{"compound": "orthorhombic scandium phosphate", "space_group": "Cmmm", "system": "fixed ScSbO4 cell", "method": "hybrid DFT (HSE06)", "theoretical smallest valence-to-conduction band gap at the same k-point [eV]": 1.786}